First-principles data

Si-I, point defect Ru_i, charge -1, spin 1/2, about D2d symmetry, nucleus: Si with 4 Si at 2.35 to 2.38 Å and 1 Ru at 2.68 Å, 2.68 Å from the atom with the most spin, mean of 2 alike by PBEsol on HSE06 geometries => net spin on the atom (in its Voronoi cell) 0.004 electrons